Computed values

r2SCAN+rVV10 predicts that Tl6Se3I (space group P21/m) has a rigidity modulus of 6 GPa and a modulus of elasticity of 15 GPa.